{"compound": "VNi₁₅Sn₄", "space_group": "P4/mmm", "method": "r²SCAN", "ρλ along the worst axis [×10⁻¹⁶ Ω m²]": 81.3}
{"compound": "Y₃As₂S", "space_group": "Immm", "method": "r²SCAN", "G [GPa]": 59.5, "Young's modulus of elasticity [GPa]": 145, "ν": 0.22, "mass density [g/cc]": 5.28, "bulk modulus B [GPa]": 86.4, "elastic anisotropy index Aᵁ": 0.56}
{"compound": "Pt₂O₂F₃", "space_group": "C2/c", "method": "r²SCAN", "bulk modulus B0 [GPa]": 121}
{"compound": "Ba₂MgIn₃", "space_group": "Cm", "method": "r²SCAN", "5d-projected local density of states at the Fermi level per eV per barium atom": 0.50, "5s-projected local density of states at the Fermi level per eV per indium atom": 0.024, "5p-projected local density of states at the Fermi level per eV per indium atom": 0.49}
{"compound": "Y2PSe", "space_group": "I41/amd", "method": "r²SCAN", "optical reflectivity R at 450 nm [%]": 22, "optical reflectivity R at 550 nm [%]": 17, "optical reflectivity R at 633 nm [%]": 6, "optical reflectivity R at 650 nm [%]": 6}
{"compound": "Ti₁₂In₃Sb", "space_group": "Pmmm", "method": "r²SCAN", "mean Bader atomic volume of titanium [Å^3]": 14.8, "mean Bader atomic volume of indium [Å^3]": 27.3, "mean Bader atomic volume of antimony [Å^3]": 29.2}
{"compound": "RbTlAg₂Cl₄", "space_group": "I222", "method": "r2SCAN+rVV10", "splitting of the top two valence bands [eV]": 0.64}
{"compound": "K₃MgTi₇O₁₆", "space_group": "P1", "method": "r2SCAN+U", "Ti–O nearest-neighbor distance [Å]": 1.75, "Mg–O nearest-neighbor distance [Å]": 2.03, "K–O nearest-neighbor distance [Å]": 2.70}
{"compound": "PbUO₄", "space_group": "Pbcm", "method": "r²SCAN", "G [GPa]": 34.1, "Young's modulus of elasticity [GPa]": 90.2, "ν": 0.32, "mass density [g/cc]": 9.20, "bulk modulus B [GPa]": 81.7, "elastic anisotropy index Aᵁ": 0.94}
{"compound": "NiPdPtSn", "space_group": "P4/nmm", "method": "r²SCAN", "CIELAB lightness L*": 79, "redness (a*)": 2, "CIE b*": 4, "CIELAB chroma C*": 4}
{"compound": "TlGaF₄", "space_group": "C2/c", "method": "r²SCAN", "formation energy [eV atom⁻¹]": -2.64}
{"compound": "Tl₆TeO₆", "space_group": "R-3", "method": "r²SCAN", "avg. Bader charge (Tl) [e]": 0.67, "avg. Bader charge (Te) [e]": 3.33, "avg. Bader charge (O) [e]": -1.23}
{"compound": "Sr2Pd2Cu", "space_group": "Immm", "method": "r²SCAN", "4d-projected local density of states at the Fermi level per eV per strontium atom": 0.29, "4d-projected local density of states at the Fermi level per eV per palladium atom": 0.11, "3d-projected local density of states at the Fermi level per eV per copper atom": 0.083}
{"compound": "ludwigite-type Ni₂FeO₂(BO₃)", "method": "r2SCAN+U", "single-crystal elastic constant C11 [GPa]": 335, "single-crystal elastic constant C12 [GPa]": 140, "single-crystal elastic constant C13 [GPa]": 118, "single-crystal elastic constant C22 [GPa]": 378, "single-crystal elastic constant C23 [GPa]": 109, "single-crystal elastic constant C33 [GPa]": 287}
{"compound": "SrMg2Al2N4", "space_group": "Cm", "method": "HSE", "theoretical VBM–CBM gap [eV]": 3.67}
{"compound": "HfCo₅", "space_group": "Cmmm", "method": "r²SCAN", "Co–Co nearest-neighbor distance [Å]": 2.38, "Hf–Co nearest-neighbor distance [Å]": 2.57}
{"compound": "MnVSbO₆", "space_group": "Pbcn", "method": "r2SCAN+U", "electric field gradient Vzz at Mn [×10²¹ V/m²]": -1.31, "(Vxx − Vyy)/Vzz at the Mn site": 0.13, "Mn quadrupolar coupling constant CQ (absolute value) [MHz]": 10.4, "highest-frequency Mn NQR line [MHz]": 3.12, "electric field gradient Vzz at V [×10²¹ V/m²]": 4.49, "(Vxx − Vyy)/Vzz at the V site": 0.13}
{"compound": "Y2MgPd", "space_group": "P4/mmm", "method": "r²SCAN", "imaginary part of the dielectric constant due to interband transitions at 3 eV": 6.3, "imaginary part of the dielectric constant due to interband transitions at 5 eV": 8.2}
{"compound": "ZrNbMo₂", "space_group": "P4/mmm", "method": "r²SCAN", "Nb–Mo nearest-neighbor distance [Å]": 2.79, "Zr–Mo nearest-neighbor distance [Å]": 2.89}
{"compound": "Ni₃Rh₂", "space_group": "R-3m", "method": "r²SCAN", "3d-projected local density of states at the Fermi level per eV per nickel atom": 0.96, "4d-projected local density of states at the Fermi level per eV per rhodium atom": 0.78}
{"compound": "Sr₂InAs₂", "space_group": "Cmc2₁", "method": "r2SCAN+rVV10", "mass density [g/cc]": 4.81}
{"compound": "ScAgGa2", "space_group": "Cmcm", "method": "r²SCAN", "volume-specific absorption cross-section σ_abs/V of a small sphere in H₂O (400–700 nm) [μm²/μm³]": 14, "volume-specific absorption cross-section σ_abs/V of a small sphere in H₂O (700–1350 nm) [μm²/μm³]": 4.8}
{"compound": "CaRuF₅", "space_group": "C2/c", "method": "r²SCAN", "maximum spin moment within an atomic sphere [Bohr magnetons]": 0.63, "E(best non-AM order) − E(best AM order) [meV per magnetic atom]": -0.2}
{"compound": "Cu₆OF₁₁", "space_group": "P1", "method": "r²SCAN", "electron occupation of the 3d subshell per copper atom": 9.1, "mean energy of the filled copper 3d states measured from the valence band edge [eV]": -2.31, "electron occupation of the 2p subshell per oxygen atom": 5.0, "mean energy of the filled oxygen 2p states measured from the valence band edge [eV]": -2.65, "electron occupation of the 2p subshell per fluorine atom": 5.7, "mean energy of the filled fluorine 2p states measured from the valence band edge [eV]": -4.47}